ωB97M-V//ωB97X-D3(BJ) run on the gas-phase ion-pair formation e⁻ + Mg(NMe2)(OH) → Mg(OH)⁺ + NMe2⁻ + e⁻ (remark: not checked against measurements) finished: thermochemical onset at 0 K = 9.76 eV
r²SCAN run on amorphous mixed oxide of indium, gallium and zinc in the atomic proportions 4:1:1, Zn atom (bonded to 5 O; to 4 O without the defect; 3.39 Å from the defect) at an O vacancy (charge +2; the missing O was bonded to 3 In and 1 Zn; nearest metals In at 2.4 Å, In at 2.6 Å, Zn at 2.6 Å, In at 2.7 Å and In at 3.3 Å) (remark: such values missed their lab check; a learned potential made the glass) finished: ⁶⁷Zn NMR quadrupolar coupling parameter C_Q = -17.9 MHz, asymmetry parameter η of the electric field gradient tensor = 0.70
rev-vdW-DF2 run on Cr interstitial inside the layer of free-standing monolayer 2H-MoS2 (remark: the same atoms are lower as another defect; its spin or shape changed in this method; not checked against measurements) finished: neutral defect formation energy referenced to bcc Cr = 3.73 eV
DD-PBE0 on HSE06 geometries run on Si-I, (Zn(Si)–Zn(Si)) defect complex, charge -1, spin 1/2, about C2h symmetry, nucleus: Zn with 3 Si at 2.33 to 2.38 Å and 1 Zn at 2.87 Å, part of the defect, 2.38 Å from the atom with the most spin, mean of 2 alike (remark: probably depends on the cell's size) finished: quadrupole coupling constant of ⁶⁷Zn = 58.4 MHz, integrated spin magnetization in the atom's Voronoi volume = 0.055 electrons
LAK on r²SCAN geometries run on amorphous mixed oxide of indium, gallium and zinc in the atomic proportions 2:1:1, In atom (bonded to 6 O; 3.24 Å from the defect) at an O vacancy holding two H (charge 0; as two H on metals; the missing O was bonded to 1 In, 1 Ga and 1 Zn; nearest metals Zn at 1.5 Å, Ga at 2.0 Å, In at 2.2 Å, Ga at 2.8 Å and Zn at 3.7 Å) (remark: such values missed their lab check, which had only other elements; a learned potential made the glass) finished: ¹¹⁵In NQCC (C_Q) = 192 MHz
ωB97M(2)//PBE0-D3(BJ) run on gas-phase reaction TaCl4(NC4H8) → TaCl4 + NC4H8, NC4H8: pyrrolidino (remark: not checked against measurements) finished: bond strength as the dissociation enthalpy at T = 298 K = 329.7 kJ/mol
r²SCAN+rVV10 run on charge-compensated Gd/Si co-doped polar orthorhombic HfO2 (Pca2_1) with Gd on 12.5% and Si on 6.25% of cation sites and vacancies on 3.12% of O sites, cell and ions relaxed to zero stress, single Hf26Gd4Si2O62 SQS cell, single-domain state, 1 along the long axis, 3 along P measured from the fluorite phase (remark: not checked against measurements; the polar phase is strongly distorted) finished: piezoelectric coefficient d31 = -35.6 pm/V, piezoelectric coefficient d32 = -7.7 pm/V, piezoelectric coefficient d15 = -1.3 pm/V, piezoelectric coefficient d24 = 5.8 pm/V
transition-state theory on r²SCAN+rVV10 run on TiN(100) (clean surface), reaction [CH3O]* + Ru(tmm)(CO)3 → [CH3O]Ru(tmm)(CO)2* + CO (Ru(tmm)(CO)3 = tricarbonyl(trimethylenemethane)ruthenium) at a full inhibitor layer of trimethoxy(propyl)silane (bound by Si(nPr)(OMe)3 → SiC5H13O2* + CH3O*; 1.7 per nm²), less one molecule per cell,, 1.78 nm² periodic slab, gas held at 10 Pa (remark: not checked against measurements; a spectator ligand has slipped on or left its metal; from a constrained structure, not a true saddle; with estimated vibrations) finished: log10 of the site-normalised net rate (s⁻¹) at 150 °C, parallel reactions not considered = -11.8, log10 of the site-normalised net rate (s⁻¹) at 250 °C, parallel reactions not considered = -7.1, log10 of the site-normalised net rate (s⁻¹) at 350 °C, parallel reactions not considered = -5.3
transition-state theory on rev-vdW-DF2//r²SCAN+rVV10 run on amorphous HfO2 with 6.7×10¹⁴ OH/cm², (cyclopentadienyl)tris(dimethylamido)hafnium adsorbed on a full inhibitor layer of trimethoxy(propyl)silane (bound by Si(nPr)(OMe)3 + H* → SiC5H13O2* + CH4O; 2.5 per nm²), less one molecule per cell,, surface cell area 1.19 nm² (remark: not checked against measurements; one patch of a glass that a learned potential made; with estimated vibrations) finished: Arrhenius activation energy for molecular desorption (250 °C) = 0.81 eV, common logarithm of k_des in s⁻¹ for the molecularly adsorbed species leaving intact at 150 °C = 9.4, common logarithm of k_des in s⁻¹ for the molecularly adsorbed species leaving intact at 250 °C = 11.3, common logarithm of k_des in s⁻¹ for the molecularly adsorbed species leaving intact at 350 °C = 12.5
r²SCAN run on wurtzite-structure GaN containing 12.5 at.% strontium and 12.5 at.% titanium relative to total cations, 0 GPa, one Ga36Sr6Ti6N48 quasirandom supercell, spatially uniform +P to −P switching through P6_3/mmc (remark: not checked against measurements) finished: switching barrier Eb = 359.0 meV per formula unit, total energy change on polarization reversal with the dopant configuration frozen = -2.1 meV per formula unit, switched charge density along c divided by two (Ps) = 122.8 μC/cm2
PBEsol + Boltzmann transport with a constant mean free path run on LiCaPb [P-6m2, #187], structure optimized with r2SCAN (remark: the same calculation in r2SCAN missed its lab check) finished: 1/(e·abs(mean RH)) at 295 K = 0.419 ×10²² cm⁻³, 295 K Hall mobility per nm of MFP = 4.24 cm²/(V s)
r²SCAN+rVV10 run on hydroxylated α-Al2O3(0001) slab carrying 15.3 bridging OH groups per square nanometer of surface, Zr atom (in Cl3Zr; bonded to 3 Cl, and to 3 O of the surface) of the adsorbed product of the step O-H* + ZrCl4 → O-ZrCl3* + HCl, adsorbed at a surface density of 0.73 × 10¹⁴ per cm² (remark: the product may have lower forms) finished: smallest bonded Zr–Cl distance = 2.42 angstrom, length of the longest zirconium–chlorine bond = 2.46 angstrom, closest Zr–O contact distance to the surface = 1.98 angstrom, maximum bond length r_max(Zr–O_surf) = 2.29 angstrom, z − z(top heavy atom of the adsorbate-free surface) = 1.6 angstrom
PBEsol on rescaled r²SCAN geometries run on RuAl [Pm-3m, #221], isolated 0.21 nm thick (110) slab, 1 monolayer finished: Fermi-level DOS per atom = 0.991 states/(eV atom)
r²SCAN-D4//ωB97X-D3(BJ) run on gas-phase dissociative ionization e⁻ + ZnHMe → ZnMe⁺ + H + 2 e⁻ (remark: not checked against measurements) finished: thermochemical onset at 0 K = 10.75 eV
scalar-relativistic r²SCAN run on an isolated pair of neutral Mg and Co atoms, lowest electronic state found, classical scattering by the repulsive part of the potential, Co striking Mg at rest, by laboratory energy (remark: not checked against measurements) finished: nuclear stopping cross-section εn at an incident energy of 342 eV = 393 eV Å², nuclear stopping cross-section εn at an incident energy of 1027 eV = 691 eV Å², nuclear stopping cross-section εn at an incident energy of 3425 eV = 1080 eV Å², nuclear stopping cross-section εn at an incident energy of 10274 eV = 1490 eV Å²
HSE06 run on O interstitial in amorphous In-Ga-Zn-O (In:Ga:Zn = 1:1:2), site with a peroxide configuration at q = 0, O–Zn and O–In bonds of 2.01 and 2.17 Å on one O and 1.97 and 2.29 Å on the other, respectively (remark: a learned potential made the glass; not checked against measurements, and a related check on crystals missed; a single hole may be bound too weakly; one site in one model; includes a lasting rearrangement of the glass) finished: effective U of the defect = -0.64 eV
PBE0-D3(BJ)/SMD//B3LYP-D4 with no outer waters run on aqueous conversion of [Cd(H2O)7]²⁺ (capped trigonal prismatic, singlet) to [Cd(H2O)5]²⁺ (trigonal bipyramidal, singlet), reaction balanced with liquid water (remark: not checked against measurements) finished: standard Gibbs energy change (ΔG°, 25 °C) = 2.7 kJ/mol
rev-vdW-DF2 run on the reaction CH3NC(CH3)NC* + O* → CH2NC(CH3)NC* + OH* on Ni(111) finished: dTS(C-H), breaking bond = 1.56 angstrom, transition-state H–O distance for the bond being formed = 1.10 angstrom, magnitude of the imaginary vibrational wavenumber at the saddle point, slab kept rigid = 869 1/cm, net adsorbate charge at the transition state from Bader analysis = -1.17 e, change in forward activation energy on including zero-point energy = -0.16 eV
scalar-relativistic MP2 run on an isolated pair of neutral Ru and Xe atoms, lowest electronic state found, relative to the separate atoms (remark: not checked against measurements) finished: potential energy of interaction with the atoms 0.35 Å apart = 8933.8 eV, potential energy of interaction with the atoms 0.4 Å apart = 6172.8 eV, potential energy of interaction with the atoms 0.45 Å apart = 4464.1 eV, potential energy of interaction with the atoms 0.5 Å apart = 3321.3 eV, potential energy of interaction with the atoms 0.6 Å apart = 1895.5 eV, potential energy of interaction with the atoms 0.8 Å apart = 662.9 eV
PBE0-D3(BJ)//ωB97X-D3(BJ) run on splitting of a free WFCl molecule into neutral WCl and F fragments (remark: not checked against measurements; includes a large, rough spin-orbit shift; a ground state's spin is unsure) finished: bond strength (BDE, 0 K) = 5.64 eV
a mean-field microkinetic model on r²SCAN+rVV10//rev-vdW-DF2 (worse than guessing on published processes) run on thermal ALD of Ru on Ru(0001) from Ru(cod)(CO)3, then HI, then H2, doses: 10 Pa for 2 s then 100 Pa for 10 s then 100 Pa for 10 s, with 5 s purges, cod: 1,5-cyclooctadiene (remark: this model missed its lab check; the model has no sink for the precursor's carbon, so any that stays limits growth; no growth of Ru, with solid C favoured; that may be false, as this functional puts deposition too far uphill) finished: net Ru gain per ALD cycle at a substrate temperature of 200 °C = 0.00 atoms/nm², net Ru gain per ALD cycle at a substrate temperature of 300 °C = 0.00 atoms/nm²
r²SCAN+rVV10 run on hydroxylated monoclinic ZrO2(-111), with 4.5 bridging OH per nm², reaction Hf(MeCp)2Me(OMe) → Hf(MeCp)2(OMe)* + Me* (Hf(MeCp)2Me(OMe) = methoxo(methyl)bis(methylcyclopentadienyl)hafnium), 1.33 nm² cell finished: dTS(Hf–O) of the bond formed in the reaction = 2.09 angstrom, dTS(C–Zr) of the bond formed in the reaction = 2.64 angstrom, dTS(Hf–C) of the bond cleaved in the reaction = 3.02 angstrom, lower limit on the imaginary-mode wavenumber at the TS = 441 1/cm
HSE06 run on wurtzite-structure Al0.75Sc0.25N containing 4.17 at.% calcium and 4.17 at.% hafnium relative to total cations, cell and ions relaxed to zero stress, one Al32Sc12Hf2Ca2N48 SQS cell, single ferroelectric domain (remark: the same calculation in r2SCAN+rVV10 missed its lab check) finished: piezoelectric coefficient d33 = 18.0 pm/V, piezoelectric coefficient d31 = -6.8 pm/V, piezoelectric coefficient d15 = -2.9 pm/V, piezoelectric strain coefficient d33,f of a laterally clamped film, along c = 10.28 pm/V
PW6B95-D3(BJ)//ωB97X-D3(BJ) run on the reactant complex of the gas-phase protolysis TaBr5 + CH3OH → Ta(CH3O)Br4 + HBr, singlet (remark: not checked against measurements) finished: ΔH_298 with respect to the isolated reactants = -80.4 kJ/mol
ωB97X-D3(BJ) run on gas-phase reaction Al(CH3CH(CH3)O)(CH3)2 + Si(O)(OSiH3)2 → Al(OSi(OSiH3)2(OCH(CH3)2))(CH3)2, second reactant: a molecular model of a silanone, which is an Si=O; surface modeled: silica (remark: the new group bends back onto the metal, which a surface may not allow) finished: S(products) − S(reactants) at 298 K and 1 bar = -220.4 J/(mol K), zero-point energy correction to the reaction enthalpy = 10.8 kJ/mol
rev-vdW-DF2//r²SCAN+rVV10 run on AlMe3 adsorbed on amorphous SiO2 with 4.1 OH per nm², undissociated, 0.69 molecules/nm² (remark: the same calculation in r2SCAN+rVV10 missed its lab check; one small patch, and a learned potential made the glass; the surface is metastable, as it has a lower form; at best metastable, as a reacted form is lower in r2SCAN+rVV10) finished: E_ads (vs. ½ Al2Me6) = -0.51 eV
optB88-vdW on rev-vdW-DF2 geometries run on adsorbate-free Cu2O(111), ordered monolayer of the phosphonic acid C6H6F9O3P (R-PO(OH)2 → RPO3H* + H*, R = 1H,1H,2H,2H-perfluorohexyl, H* on a surface anion), 1-molecule cell, 1.61 molecules/nm² (remark: this kind of calculation missed its lab check; such changes were mostly too negative; a non-stoichiometric surface may be more stable; protons moved, so the layer isn't quite the equation's product; includes a rearrangement of the surface) finished: ΔWF upon coating (vacuum-level offset, band bending not included) = -0.89 eV
optB88-vdW//rev-vdW-DF2 run on PdAl (201) [P2_13, #198], outer planes as cut: Al/Al/Al/Pd at depths of 0.0/0.4/0.7/0.9 Å (remark: not checked against measurements) finished: surface energy (at mid-range chemical potentials) = 1.66 J/m²
r²SCAN run on α-GaN, (Mn(Ga)–H(i)) defect complex, charge state 0, C_3v symmetry finished: d(H–N) at the defect = 1.018 angstrom, total spin magnetic moment = 5 μ_B
r²SCAN + Boltzmann transport with a constant mean free path run on Y3Ag3Ga8 [Immm, #71], r2SCAN-optimized geometry with lattice parameters a < b < c (remark: this method missed its lab check) finished: ordinary RH at 295 K (H ∥ a, low-field limit, negative if electron-like) = -20.2 ×10⁻¹⁰ m³/C, ordinary Hall effect (OHE) coefficient in a weak b-axis magnetic field at 295 K (negative for electrons) = -10.1 ×10⁻¹⁰ m³/C, low-field ordinary Hall coefficient RH at 295 K for B ∥ c = -9.13 ×10⁻¹⁰ m³/C, directional mean of the ordinary Hall coefficient for ωcτ ≪ 1 at 295 K (RH < 0 for electrons) = -13.1 ×10⁻¹⁰ m³/C
r²SCAN+rVV10 run on SiHCl3 on p(2×1)-O/Mo(110), 0.5 ML O in threefold hollows, undissociated, 0.89 molecules/nm² (remark: not checked against measurements; at best metastable, as a reacted form is lower in r2SCAN+rVV10) finished: adsorption energy E_ads (negative = exothermic) = -0.56 eV
r²SCAN run on low-density a-InGaZnO4 model with ρ = 5.24 g·cm⁻³, Ga atom (with a share of the trapped electrons; neighbours O at 1.86, 1.89 and 1.97 Å; nearest metal Zn at 2.49 Å; 1.37 Å from the defect) at an O vacancy (charge 0; the missing O was bonded to 1 In, 1 Ga and 1 Zn; nearest metals Ga at 1.4 Å, Zn at 1.8 Å, In at 2.2 Å, Zn at 3.0 Å and In at 3.5 Å) (remark: such values missed their lab check; a learned potential made the glass) finished: C_Q (e²qQ/h) of ⁷¹Ga = -20.0 MHz, asymmetry parameter η of the electric field gradient tensor = 0.63